{"formula": "monoclinic ZrO2", "case": "N_O defect, on the O site with 3 Zr neighbours at a mean 2.09 Å, net spin 1 μB at charge +2 and 0 μB at charge +1, in a metastable form at charge +1", "xc": "HISS", "remark": "it has rearranged away from the named sites; one charge is never the lowest (negative U); the host also self-traps holes; such values missed their lab check", "vertical optical emission energy, defect to valence band, charge +1 before capture [eV]": 0.99, "vertical optical ionization energy, hole to the valence band, initial charge state +2 [eV]": 4.18}